We ran r²SCAN+rVV10 on NH4La(C2O4)(SO4)·H2O (P21/c) and found that its energy offset between the first and second valence bands is 0.00 eV.

When K2BaO2 (P-3m1) is calculated with r²SCAN+rVV10, the energy offset between the first and second valence bands is 0.01 eV.

We ran r²SCAN+rVV10 on Rb6H5Cl (C2/m) and found that its energy offset between the first and second valence bands is 0.05 eV.

We ran r²SCAN on Ca2O2H2BrCl (P3m1) and found that its energy offset between the first and second valence bands is 0.00 eV.

When GaInBa2O5 (Cmc21) is calculated with r²SCAN, the energy offset between the first and second valence bands is 0.00 eV.

When WTiZnBa3O9 (P63mc) is calculated with r²SCAN, the energy offset between the first and second valence bands is 0.00 eV.

When C6H16I2N2Pt (C2/c) is calculated with r²SCAN+rVV10, the energy offset between the first and second valence bands is 0.00 eV.

When C11H10F2O2 (P-1) is calculated with r²SCAN+rVV10, the energy offset between the first and second valence bands is 0.07 eV.

When Nd2LaK3O6 (C2/m) is calculated with r²SCAN, the energy offset between the first and second valence bands is 0.02 eV.

We ran r²SCAN+rVV10 on C5H5N3O (P21/c) and found that its energy offset between the first and second valence bands is 0.00 eV.

We ran r²SCAN on Cs2CaNb2O7 (I4/mmm) and found that its energy offset between the first and second valence bands is 0.00 eV.

We ran r²SCAN on Tl4RbF5 (I4/m) and found that its energy offset between the first and second valence bands is 0.15 eV.

When SnSr2Cs3Br9 (P-3m1) is calculated with r²SCAN+rVV10, the energy offset between the first and second valence bands is 1.04 eV.

When C10H14Cl3NO5 (P21) is calculated with r²SCAN+rVV10, the energy offset between the first and second valence bands is 0.00 eV.

When YNaTeSe (R3m) is calculated with r²SCAN+rVV10, the energy offset between the first and second valence bands is 0.00 eV.

We ran r²SCAN+rVV10 on Cs2GeSe3 (C2/m) and found that its energy offset between the first and second valence bands is 0.02 eV.

When C24H22K2O12P4 (P-1) is calculated with r²SCAN+rVV10, the energy offset between the first and second valence bands is 0.12 eV.

When AuS (C2/m) is calculated with r²SCAN+rVV10, the energy offset between the first and second valence bands is 0.15 eV.

We ran r²SCAN+rVV10 on C13H14N2O4 (P21) and found that its energy offset between the first and second valence bands is 0.12 eV.

When BiLaLi2Se4 (P2/m) is calculated with r²SCAN+rVV10, the energy offset between the first and second valence bands is 0.58 eV.

We ran r²SCAN+rVV10 on CdH2SCl2 (Cmc21) and found that its energy offset between the first and second valence bands is 0.03 eV.

When Al2AuAgTe4 (I-42m) is calculated with r²SCAN+rVV10, the energy offset between the first and second valence bands is 0.00 eV.

We ran r²SCAN+rVV10 on C12H17ClFNO (P21) and found that its energy offset between the first and second valence bands is 0.01 eV.

We ran r²SCAN on RhRbF4 (C2/c) and found that its energy offset between the first and second valence bands is 0.00 eV.